Computed values

## Zr3Ru6SnGe2 (space group Immm)
HSE06 results
E_form: -0.86 eV/atom